First-principles data

Crystal  Space group  System  Method  Remark  Result
orthorhombic MoHfGe  Pnma, orthorhombic  -  BEEF-vdW  -  density of states within about 0.4 eV of the Fermi energy 0.476 states/eV per atom
hexagonal SnZr6Mg  P-6m2, hexagonal  -  DFT-LDA  -  ΔH_f -0.21 eV atom⁻¹
orthorhombic SrLiAs (010)  Pnma, orthorhombic  4.5-Å-thick slab  PBEsol+D3  doubtful: it includes the strain energy of another functional's geometry  surface formation energy 1.00 J/m²
tetragonal Cu2AsO4  I4_1/amd, tetragonal  neutral native O interstitial, 28 atoms per supercell, pure elements as reference  HSE06 hybrid DFT  doubtful: it includes the strain energy of another functional's geometry  formation energy E_f 0.46 eV
monoclinic MgSiPAs (010)  Cc, monoclinic  12.4-Å-thick slab  HSE06 hybrid DFT  -  calculated direct band gap 1.684 eV
BaHfS3  R-3c  (10-10) surface, 6.1 Å film  vdW-DF-C09  doubtful: it includes the strain energy of another functional's geometry  surface formation energy 0.97 J/m²
tetragonal In4AgRh5  P4/mmm, tetragonal  -  DFT (PBEsol)  without LO-TO splitting  highest-frequency Γ mode without LO–TO splitting 205 cm^-1
orthorhombic CaSrSe3S  Aem2, orthorhombic  -  r2SCAN meta-GGA  -  hole effective mass (harmonic mean over directions) 0.459 m0; Voigt–Reuss–Hill shear modulus 29.27 GPa; polycrystalline Young's modulus (Hill) 73.38 GPa; enthalpy of mixing ΔH_mix from the P4/nbm end members SrCaSe4 and SrCaS4 13.15 meV atom⁻¹; Hill-averaged Poisson ratio 0.254; v_L (polycrystal) 4.520 km/s
monoclinic Ta2Sr2O7  C2/m, monoclinic  substitutional Cl impurity at the O site (3-fold site), 1 in every 21 substituted  r2SCAN+rVV10  -  total spin magnetic moment of the cell 1 μ_B
cubic PbSnMo6  Pm-3, cubic  -  PET-OMat-S (machine-learned potential)  -  cell volume per atom 17.0 Å^3/atom
V4C3  R-3m  (10-11) surface, 7.5 Å film  r2SCAN+D3(BJ)-ATM  -  density of states within about 0.2 eV of the Fermi energy 0.499 states/eV per atom
monoclinic SnCdNa2O4  P2/m, monoclinic  -  r2SCAN meta-GGA  -  lattice constant a 5.730 Å; lattice constant b 3.220 Å; unit-cell parameter c 5.752 Å